Simulation summary

We ran r2SCAN on Hf2Zr3N4 (space group P-3m1) and found that its lattice constant a is 3.220 Å, its lattice constant c is 13.21 Å, its density is 9.609 g/cm³, its mean distance to the nearest neighbour is 2.266 Å, its shortest distance from Hf to its first shell of neighbours is 2.228 Å and its longest distance from Hf to its first shell of neighbours is 2.252 Å. When Cd2SnSe3S (space group Cm) (+1.2% uniaxial strain along [001]) is calculated with PBEsol, the hole mass (harmonic mean over directions) is 0.291 m_e, the energy relative to the unstrained cell is 0.407 meV/atom and the uniaxial stress, positive in tension is 0.456 GPa. We ran rVV10 on C4H10N4Se2 (space group P21/c) and found that its volume is 10.5 Å³/atom. We ran PBEsol+DMFT on SnFeAgSe4 (space group Imma) (under biaxial strain of -1% in the (001) plane) and found that its largest lasting moment of a d shell in the paramagnet is 0.935 μB, its largest instantaneous moment of a d shell is 1.766 μB and its mass enhancement of the quasiparticles is 1.862.